compound	symmetry	case	theory	calculated band gap [eV]	experiment
Sb2O3	Fd-3m	-	r2SCAN+rVV10	3.40	band gap = 4.2 eV (senarmontite)
ordered Ba0.5Ca0.5SnO3	P4/mmm	-	HSE	3.00	-
Na2S4O6·2H2O	C2	-	HSE	4.82	-
Ti2Ta3B6	Cmmm	-	GGA-PBEsol	0.00	-
mullite-type Al5O6(BO3)	-	start: r²SCAN	GW (G0W0 from r2SCAN)	8.35	-
MgSc2O4	Fd-3m	-	r²SCAN	4.46	-
ZrTi3C2	R-3m	-	r²SCAN	0.00	-
triarsenic acid	P-1	-	HSE	5.54	-
BaAl2Te2Se2	Cccm	-	HSE	2.91	-
Al2Si2O7	C2/c	-	HSE	7.20	-
GaGe2Sb	I-42d	-	HSE	0.41	-
YB5O9	P21/c	-	HSE	7.40	-